{"compound": "methylated amorphous SiO2 with 2.8 Si-CH3/nm² and 1.4 OH/nm² (model of SiOCH)", "system": "reaction OH* + triazole → C2H2N3* + H2O (triazole = 1,2,4-triazole), 1.45 nm² periodic slab, gas held at 10 Pa", "method": "transition-state theory on r2SCAN+rVV10", "remark": "this method missed its lab check on sticking probabilities; one patch of a glass that a learned potential made; the slab may have a lower form", "log10 of the net rate per site in s⁻¹, ignoring competing reactions (150 °C)": -7.0, "log10 of the net rate per site in s⁻¹, ignoring competing reactions (250 °C)": -5.9, "log10 of the net rate per site in s⁻¹, ignoring competing reactions (350 °C)": -5.1, "log10 of the net rate per site in s⁻¹, ignoring competing reactions (450 °C)": -4.5}